Calculated properties

compound	space group	system	method	work function φ [eV]
(10-12) hexagonal Zr2Fe3Si surface	P6_3/mmc, No. 194	-	r²SCAN	3.42
ScHf2N3	C2/m	(131) surface	r²SCAN	1.88
(2 1 1) tetragonal MnAu8 surface	I4/mmm, No. 139	-	r²SCAN+rVV10	5.00
(0 0 1) orthorhombic FeIr2 surface	Immm, No. 71	-	r²SCAN	4.28
(0001) rhombohedral Fe2Co4GaSi surface	R-3m, No. 166	-	r²SCAN	4.59
(1 0 0) tetragonal BaPd4Sn2 surface	I4/mcm, No. 140	-	r²SCAN	2.74
Nb2Pd	I4/mmm	(116) surface	r²SCAN	4.11
TaCuAl	Amm2	(010) surface	r²SCAN	4.53
(1 0 0) monoclinic Y4NCl5 surface	C2/m, No. 12	-	r²SCAN+rVV10	2.47
KHf4Se8	R-3m	(0001) surface	r²SCAN	2.59
(0001) rhombohedral Bi2InTe4 surface	R-3m, No. 166	-	r²SCAN+rVV10	4.77
(1 1 1) orthorhombic Fe2Ni5Ga surface	Fmmm, No. 69	-	r²SCAN	4.49